Relaxed structures from a DFT study of the aqueous oxidation of the Si-Ge bond of SiH3-GeH3 (a cluster model of SiGe) by H2SO5; 3 further explicit waters, its parts already together, one-step oxidation

They can include metastable forms and fragments. Learned potentials proposed many of the starting structures.

The reactants' complex (1 Ge, 14 H, 8 O, 1 S and 1 Si atoms, singlet), relaxed in B3LYP-D4 in a continuum of water:
25
pbc="F F F"
Si -1.286 -0.57 -2.228
Ge -0.598 -2.754 -1.535
O -1.829 0.828 1.409
O -0.923 -0.232 1.056
S -0.019 -0.701 2.369
O 0.639 0.518 2.846
O 0.868 -1.632 1.696
O -0.931 -1.274 3.33
O 2.474 -0.262 -0.304
O -0.475 2.773 0.014
O 1.793 1.875 0.901
H -0.286 0.458 -1.844
H -2.598 -0.211 -1.632
H -1.428 -0.538 -3.709
H -1.23 -3.148 -0.187
H 0.936 -2.829 -1.397
H -1.029 -3.801 -2.584
H -1.404 1.599 0.945
H 2.108 1.079 0.314
H 2.092 -0.362 -1.191
H 1.993 -0.908 0.255
H -0.625 2.663 -0.94
H -0.656 3.709 0.202
H 1.447 1.438 1.74
H 0.967 2.282 0.471

The products' complex (1 Ge, 14 H, 8 O, 1 S and 1 Si atoms, singlet), relaxed in B3LYP-D4 in a continuum of water:
25
pbc="F F F"
Si 0.696 -2.936 0.701
Ge -2.652 0.86 1.412
O 0.602 -1.337 1.171
O -0.906 1.737 -1.489
S -1.451 0.381 -1.376
O -1.483 0.051 0.181
O -2.82 0.277 -1.853
O -0.554 -0.637 -1.923
O 2.147 -0.179 -2.054
O 2.299 0.501 0.395
O 0.859 2.602 0.421
H 1.531 -3.623 1.71
H 1.331 -3.056 -0.633
H -0.666 -3.519 0.66
H -2.605 2.353 1.085
H -4.007 0.197 1.16
H -1.974 0.462 2.721
H 2.321 0.269 -0.614
H -0.187 -0.835 0.845
H 1.172 -0.331 -2.104
H 2.333 0.533 -2.686
H 1.727 -0.227 0.798
H 1.74 1.371 0.467
H 0.376 2.726 1.254
H 0.173 2.359 -0.247
